Simulation summary

## NaFeGe2O6 pyroxene, (001) surface plane, 10.5 Å film
PBEsol results
remark: not the ground state
computed VBM–CBM gap: 0.00 eV

## Sb3AsS6 [P2_1/m], sheet, 1 layer
r2SCAN+D3(BJ) results
computed VBM–CBM gap: 1.16 eV

## V4GaGeC2 [P-6m2], (11-20) surface plane, 5.9 Å film
LDA results
computed VBM–CBM gap: 0.00 eV

## tetragonal TlS [I4/mcm], (100) surface, 7.7 Å film
HSE06 results
computed VBM–CBM gap: 2.13 eV
measured: bulk TlS (I4/mcm): band gap = 0.9 eV

## WAs [Pnma]
TPSS results
computed VBM–CBM gap: 0.00 eV

## YHfPt4Ga2 [P-6m2], (11-20) surface plane, 10.7 Å film
HSE06 results
computed VBM–CBM gap: 0.00 eV

## Ti6MoCu [I4/mmm], (100) surface plane, 10.7 Å film
LDA results
computed VBM–CBM gap: 0.00 eV

## Zr3Ti3CoSe2 [P-62m]
LAK results
computed VBM–CBM gap: 0.00 eV

## Sr4Ir2O9 [P-3m1]
v2-sregTM results
computed VBM–CBM gap: 0.00 eV

## BaCaAu2As2 [P-3m1]
PBEsol results
computed VBM–CBM gap: 0.00 eV

## Mg5Y [P4/mmm], (101) surface plane, 13.3 Å film
HISS results
computed VBM–CBM gap: 0.00 eV

## LaZnAl [C2/m], (110) surface plane, 15.8 Å film
MS1 results
computed VBM–CBM gap: 0.00 eV